Calculated properties

DFT-HSE06 gives Pd2Ni4ZnCd5 (I4/mmm, tetragonal) (pressure: 3 GPa) a volume of 14.8 Å³/atom.
DFT-r2SCAN predicts that MgInGa4O8 (F-43m) has a volume of 11.2 Å³/atom.
SOGGA predicts that ZrPtGa (P6_3/mmc, hexagonal) (+1.5% axial strain in the [11-20] direction) has a volume of 16.7 Å³/atom.
DFT-HSE06 predicts that Ag2CoSnS4 (I-42m, tetragonal) has a volume of 23.0 Å³/atom.